Simulation summary

formula; space group; system; theory; DMFT magnetic-ion character of the band-edge states (lesser of the two edge values, 0 if there is no gap or a broad band defines it) [%]
Ni2VSi; P63/mmc; double counting: fixed, bands: r2scan, kelvin: 600; r²SCAN+DMFT at 600 K with a fixed double counting; 0.00
Ir₂FeGa; No. 63; double counting: fixed, kelvin: 600; r²SCAN+DMFT at 600 K with a fixed double counting; 0.00
Zr3Co2Pd2In2Sb; I-4m2; double counting: fixed, bands: r2scan, kelvin: 600; r²SCAN+DMFT at 600 K with a fixed double counting; 0.00
Co₁₃Ir₄B₂; No. 65; double counting: fixed, bands: r2scan, kelvin: 600; r²SCAN+DMFT at 600 K with a fixed double counting; 0.00